First-principles data

Task: estimate the DFT-r2SCAN result for monoclinic KPrMo2O8 (C2/c).
Answer: heat of formation -2.60 eV atom⁻¹